- AlCa$_{2}$Sr(110) [P4mm], 8.2 Å thin film: rMS-RPBEl calculated energy band gap 0.00 eV